Compound  Case  Functional  Remark  Result
CHCO on Mo(110)  -  rev-vdW-DF2  this method missed its lab check  formation energy (against CH4(g), H2O(g) and H2(g)) 1.17 eV
La/Ta co-substituted ZrO$_{2}$ (monoclinic, P21/c) with cation fractions of 6.25% and 6.25%, respectively  epitaxially strained to the (001) plane of the polar phase at -2% biaxial strain, in its own lowest-energy orientation, single Zr$_{28}$La$_{2}$Ta$_{2}$O$_{64}$ SQS  r²SCAN+rVV10  -  effective coordination number of La 6.6; mean bond length of La 2.334 Å; effective coordination number of Zr 6.6; mean bond length of Zr 2.126 Å; effective coordination number of Ta 6.4; mean bond length of Ta 2.029 Å
monoclinic O$_{2}$Zr  carbon on the oxygen site adjacent to an oxygen monovacancy (CO–VO), charge 0, on the O site with 3 Zr at 2.05 to 2.16 Å and the O site with 4 Zr at 2.15 to 2.27 Å, atom: C with 4 Zr at 2.09 to 2.26 Å and 1 O at 2.71 Å, part of the defect  DFT-r2SCAN  -  Bader charge of C (ground state) -1.87 e
a rearranged form of bare monoclinic HfO2(001), after replacing 2.8 O per nm² by 2 Cl each  1.05 nm² cell  r²SCAN+rVV10  a rebuilt layer, which a real surface needn't reach; from a provisional projection  mean Cl-Hf ICOHP (added Cl bonded to 2 Hf) -3.25 eV; mean Cl-Hf bond order ICOBI (added Cl bonded to 2 Hf) 0.47